DFT results

According to HSE06, antimony replacing tin in 2H-stannic sulfide has a transition level above valence band (+1/0) of 1.50 eV, a transition level below conduction band (+1/0) of 0.82 eV, a transition level above valence band (0/-1) of 1.84 eV and a transition level below conduction band (0/-1) of 0.48 eV.